DFT results

polar orthorhombic HfO$_{2}$ in Pca2$_{1}$, hydrogen–hydrogen defect pair (H$_\text{i}$–H$_\text{i}$), charge +1, spin 1/2, about C1 symmetry, nucleus: O with 1 H at 1.04 Å and 3 Hf at 2.11 to 2.32 Å, 1.04 Å from the atom with the most spin; DD-PBE0 on HSE06 geometries (remark: this charge is never the stable one; the electron may be partly the host's own); isotropic ¹⁷O hyperfine coupling a: -108 MHz; axial ¹⁷O hyperfine coupling b (A∥ = a + 2b): -15.6 MHz; quadrupole coupling eQVzz/h of ¹⁷O: -5.44 MHz; net spin on the atom (in its Voronoi cell): 0.098 electrons
hafnium zirconium oxide (HfZrO$_{4}$) in Pc, vacancy–carbon defect pair (V$_\text{O}$–C$_\text{O}$), polar orthorhombic phase, Hf and Zr in alternate (001) planes, charge +3, spin 1/2, on the O site with 1 Hf and 2 Zr at a mean 2.11 Å and the O site with 2 Hf and 1 Zr at a mean 2.11 Å, about C1 symmetry, nucleus: O with 2 Hf at 2.13 to 2.28 Å and 2 Zr at 2.16 to 2.22 Å, 2.69 Å from the atom with the most spin; r2SCAN on HSE06 geometries (remark: in a test radical the isotropic part was over 25% off the all-electron value); isotropic ¹⁷O hyperfine coupling a: -8.92 MHz; axial ¹⁷O hyperfine coupling b (A∥ = a + 2b): -5.89 MHz
monoclinic ZrO$_{2}$, lanthanum-for-zirconium substitution, charge +1, spin 1, about C1 symmetry, nucleus: O with 3 Zr at 2.09 to 2.28 Å and 1 O at 2.29 Å, 2.29 Å from the atom with the most spin; DD-PBE0 on HSE06 geometries (remark: a lower, rearranged state exists); isotropic ¹⁷O hyperfine coupling a: -25.8 MHz; axial ¹⁷O hyperfine coupling b (A∥ = a + 2b): -34.8 MHz; quadrupole coupling eQVzz/h of ¹⁷O: -7.31 MHz; net spin on the atom (in its Voronoi cell): 0.440 electrons
InGaZnO4 in P2/m, Li on Zn's site, Ga and Zn ordered in rows, charge +1, spin 1, about C1 symmetry, nucleus: O with 1 Ga at 1.91 Å, 1 Li at 1.97 Å and 1 Zn at 2.03 Å, with the most spin, mean of 2 alike; HSE06; isotropic ¹⁷O hyperfine coupling a: -25.7 MHz; axial ¹⁷O hyperfine coupling b (A∥ = a + 2b): -62.2 MHz; quadrupole coupling eQVzz/h of ¹⁷O: -13.0 MHz; field-gradient asymmetry η: 0.39; net spin on the atom (in its Voronoi cell): 0.817 electrons; net s spin on the atom (in its PAW sphere): 0.012 electrons